{"compound": "monoclinic Cd5NiO6 (cadmium nickel oxide)", "space_group": "C2/m", "method": "hybrid DFT (HSE06)", "formation enthalpy [eV/atom]": -1.07}
{"compound": "monoclinic Pb2SSe", "space_group": "C2/m", "method": "DFT (r2SCAN)", "formation enthalpy [eV/atom]": -0.68}
{"compound": "monoclinic CdGe2ZnO4", "space_group": "Pm", "method": "MACE-MPA-0 (machine-learned potential)", "formation enthalpy [eV/atom]": -1.32}
{"compound": "TiWGe", "space_group": "I4mm", "method": "hybrid DFT (HSE06)", "formation enthalpy [eV/atom]": -0.25}